Relaxed structures from a DFT study of the etch step (*N)2(*NH)SiCl + HF(g) → (*N)2SiClF + *NH2 (HF breaking the Si-N back bond (to *NH)) on β-Si3N4(0001) with 6.0 Cl and 6.0 NH per nm²

They can include metastable forms, forms that only their symmetry keeps from distorting, and reference structures, such as a clean host or a free molecule. Many lattices were held, and may come from another functional. Learned potentials proposed many of the starting structures, and made any amorphous part.

A slab (9 Cl, 1 F, 28 H, 60 N and 45 Si atoms), relaxed in r2SCAN+rVV10 with the first 60 atoms held:
143
Lattice="13.1581 0 0 -6.5791 11.3953 0 0 0 25" pbc="T T F"
H 10.907 0.976 6
H 6.859 1.361 6
H 1.971 1.461 6
H 4.328 4.775 6
H 0.28 5.159 6
H 8.55 5.26 6
H -2.251 8.573 6
H 6.859 8.958 6
H 1.971 9.058 6
H 4.546 1.866 6.36
H -0.657 2.727 6.36
H 9.268 3.005 6.359
H -2.033 5.664 6.36
H 5.922 6.525 6.36
H 2.69 6.803 6.359
H 4.546 9.463 6.36
H -0.657 10.323 6.36
H -3.89 10.602 6.359
N 8.772 0 7.197
Si 10.487 0.212 7.197
Si 7.731 1.378 7.197
Si 1.52 2.207 7.197
N -0.203 2.392 7.197
N 4.609 2.426 7.197
N 8.752 2.779 7.197
N 2.193 3.798 7.197
Si 3.908 4.011 7.197
Si 1.152 5.177 7.197
Si 8.099 6.006 7.197
N -1.97 6.225 7.197
N 6.376 6.19 7.197
N 2.173 6.577 7.197
N -4.386 7.597 7.197
Si -2.672 7.809 7.197
Si 7.731 8.975 7.197
Si 1.52 9.804 7.197
N -0.203 9.989 7.197
N 4.609 10.023 7.197
N -4.406 10.375 7.197
N 4.386 0 8.649
N 10.985 1.02 8.649
N 1.97 1.372 8.649
N 6.782 1.406 8.649
Si 5.059 1.591 8.649
Si -1.152 2.42 8.649
Si 9.251 3.586 8.649
N -2.193 3.798 8.649
N 4.406 4.818 8.649
N 0.203 5.205 8.649
N 8.549 5.171 8.649
Si -1.52 5.39 8.649
Si 5.427 6.218 8.649
Si 2.672 7.384 8.649
N 4.386 7.597 8.649
N -2.173 8.617 8.649
N 1.97 8.969 8.649
N 6.782 9.003 8.649
Si 5.059 9.188 8.649
Si -1.152 10.017 8.649
Si -3.908 11.183 8.649
Si 10.5 0.211 10.112
Si 7.726 1.377 10.099
N -0.209 2.382 10.13
N 4.618 2.421 10.082
N 8.723 2.785 10.081
N 2.199 3.791 10.148
Si 3.91 4.005 10.092
Si 1.153 5.174 10.101
Si 8.083 6.014 10.093
N -1.955 6.245 10.076
N 6.361 6.204 10.09
N 2.181 6.573 10.087
N 8.77 7.596 10.108
Si -2.673 7.812 10.094
Si 7.726 8.97 10.097
Si 1.521 9.788 10.11
N -0.204 9.975 10.095
N 4.615 10.015 10.099
N -4.402 10.362 10.079
N 2.195 11.391 10.137
Si 1.53 2.188 10.16
Si 5.05 1.556 11.51
Si 9.203 3.618 11.519
N 10.884 3.858 11.471
N 4.418 4.828 11.534
N 0.19 5.173 11.532
Si -1.522 5.401 11.518
Si 5.423 6.235 11.549
Si -3.881 11.134 11.526
N 11.003 1.03 11.574
N 2.099 1.352 11.576
N 6.769 1.419 11.566
Si -1.227 2.496 11.55
N 8.5 5.184 11.552
Si 2.653 7.337 11.574
N -2.182 8.608 11.554
N 1.964 8.936 11.566
N 6.781 8.987 11.552
Si 5.06 9.177 11.558
Si -1.138 9.98 11.559
N -2.167 11.36 11.615
N 4.369 7.593 11.651
N 4.371 2.428 12.861
N 8.757 2.715 12.893
N 6.424 6.233 12.923
N -2.013 6.254 12.907
N 2.184 6.327 12.878
N -0.135 9.992 12.932
N 4.564 10.063 12.918
N -4.379 10.279 12.909
Si 10.475 0.215 13.009
Si 7.757 1.357 12.985
Si 3.86 4.109 12.98
Si 1.089 4.972 13.01
Si 8.097 6.026 12.997
Si -2.692 7.8 12.998
Si 7.744 8.952 12.992
Si 1.543 9.802 12.999
N -0.538 2.953 13.062
N 8.772 7.588 13.067
N 2.195 11.385 13.075
Si 2.35 1.958 13.232
N 2.212 3.678 13.19
H -1.287 3.402 13.576
H 4.845 2.122 13.715
H -0.148 2.258 13.679
H 9.168 3.024 13.765
H -1.897 5.77 13.79
H 5.976 6.579 13.762
H 2.525 6.663 13.773
H 4.566 9.534 13.782
H -0.602 10.283 13.784
H -3.939 10.568 13.78
F 1.034 1.226 13.873
Cl 10.998 1.027 14.823
Cl 6.722 1.445 14.762
Cl 4.533 4.825 14.776
Cl 8.595 5.123 14.788
Cl -2.16 8.643 14.799
Cl 2.064 8.864 14.76
Cl 6.731 8.978 14.789
Cl 0.218 5.307 14.863
Cl 3.301 1.105 15.024
